Calculated properties

- TaWO$_4$ (space group No. 109): GGA-PBE electronic DOS in a window of about ±0.4 eV centered on the Fermi energy 0.312 states/eV per atom
- HfTiV$_2$O$_8$ (space group No. 35), ε$_{biax}$ = +1% in the (010) plane: r²SCAN electronic DOS in a window of about ±0.4 eV centered on the Fermi energy 0.250 states/eV per atom, near-E$_F$ spin polarization 99.57 %, maximum local spin moment 1.102 Bohr magnetons, strain energy 10.06 meV per atom, ⟨σ$_∥$⟩ (tension positive) 5.333 GPa